{"compound": "amorphous InGaZnO4", "system": "O atom (bonded to 1 In, 1 Ga and 1 Zn; 3.51 Å from the defect) at an O vacancy holding one H (charge -1; as H on metal; the missing O was bonded to 2 Ga and 1 Zn; nearest metals Ga at 1.9 Å, Zn at 2.1 Å, Ga at 2.7 Å, Ga at 3.1 Å and Zn at 3.4 Å)", "method": "r2SCAN", "remark": "such values missed their lab check; a learned potential made the glass; it may ionize in a larger cell; metals trap two of the electrons, and in HSE06 such forms are almost never as stable as charge +1", "¹⁷O quadrupolar coupling constant C_Q [MHz]": 5.25, "quadrupolar asymmetry": 0.71}